Calculated properties

Q: What does DFT (r2SCAN) give for Ga8PdNi3 (space group Pm-3m)?
A: The computed band-gap energy is 0.00 eV.

Q: What does HISS give for Sn2Sr3BaS8 (space group C2)?
A: The computed band-gap energy is 4.11 eV.